| compound | case | theory | remark | Eb to the domain wall (positive if attractive) [eV] | magnitude of ΔE between the domains on either side of the wall [eV] |
|---|---|---|---|---|---|
| Y substituting for Al at the 180° domain wall on (10-10) in wurtzite AlN | IDB* (zigzag), biaxial (0001) strain of +4%, defect charge state 0, areal density on the wall 1/(94 Å²) | r2SCAN+rVV10 | not checked against measurements | 0.195 | 0.000 |
| polar orthorhombic Pca2₁ Hf0.5Zr0.5O2 with Al on an Hf site paired with a vacant O site at the 180° domain wall on (010) | with the tetragonal pattern reversed and the polar layers in register, which is locally Pbca, cations ordered in planes that alternate along c, charge +1, defect at (0, 0, 0) and (-0.25, -0.25, 0.25) of the non-polar parent's cell, 3-fold O site, one defect per 53 Å² of wall | r2SCAN+rVV10 | not checked against measurements; uncorrected for its images' field, which can attract the wall | 0.035 | 0.001 |
| Sc substituting for Al at the 180° domain wall on (21-30) in wurtzite AlN | IDB*-type boundary kinked every 2½ cells, advancing by displacement of its kinks, defect in the 0 charge state, 82 Å² of wall per defect | PBEsol on r2SCAN+rVV10 geometries | not checked against measurements | 0.085 | 0.000 |
| missing N atom at the 180° domain boundary on (10-10) in wurtzite-phase AlN | IDB* zigzag inversion boundary, net charge +3 on the defect, defect density on the wall 1 per 185 Å² | PBEsol on r2SCAN+rVV10 geometries | not checked against measurements; uncorrected for its images' field, which can attract the wall | 0.504 | 0.000 |
| Zr dopant on the Hf site at the 180° (010) domain wall in orthorhombic Pca2_1 HfO2 | with the tetragonal pattern reversed and the polar layers in register, which is locally Pbca, at +1% biaxial strain across the polar axis, charge 0, defect at (0, 0, 0) of the non-polar parent's cell, one defect per 53 Å² of wall | r2SCAN on r2SCAN+rVV10 geometries | not checked against measurements | 0.002 | 0.000 |
| vacancy of O at the 180° domain wall on (11-20) in R3c LiNbO3 | on the Y wall with the defect in charge state +2 at (0.625, 0.875, 0.25) of the paraelectric parent's rhombohedral cell, one defect every 82 Å² of wall | LDA on r2SCAN+rVV10 geometries | not checked against measurements; uncorrected for its images' field, which can attract the wall | 0.156 | 0.017 |
| vacancy of Pb paired with a vacancy of O at the 180° domain wall on (100) in tetragonal PbTiO3 | with a and b clamped to SrTiO3, charge 0, defect at (0, 0, 0) and (-0.5, 0, -0.5) of the non-polar parent's cell, one defect per 65 Å² of wall | PBEsol on r2SCAN+rVV10 geometries | not checked against measurements | 0.238 | 0.401 |
| Fe substituting for Ti at the head-to-tail 90° (101) domain wall in tetragonal PbTiO3 | -1 charge state, defect on the (0.5, 0.5, 0.5) site of the nonpolar parent phase's unit cell, one defect for every 89 Å² of wall | HSE06 on r2SCAN+rVV10 geometries | not checked against measurements; the periodic cell distorts the wall's potential step; uncorrected for its images' field, which can attract the wall | 0.054 | 0.006 |